Formula & System & Method & Remark & Result \\
\hline
dried non-crystalline SiO$_{2}$ featuring exposed, strained Si sites and free OH groups at an areal density of 1.4 nm⁻² & reaction PH2(tBu) → C4H10P* + H* (by P-H scission, with the H going to the surface's O, opening one of the surface's Si-O bonds; PH2(tBu) = (tert-butyl)phosphine), 1.45 nm² cell & rev-vdW-DF2//r2SCAN+rVV10 & not checked against measurements; one patch of a glass that a learned potential made; the slab has a lower form & reaction energy (from the separated reactants to the adsorbed products) -1.27 eV \\
CCCCC* → CCC* + C2* on Al/Sc-terminated Al$_{3}$Sc(111) & - & RPBE//rev-vdW-DF2 & not checked against measurements; the surface itself rearranges & reaction energy (each species adsorbed separately) 0.04 eV \\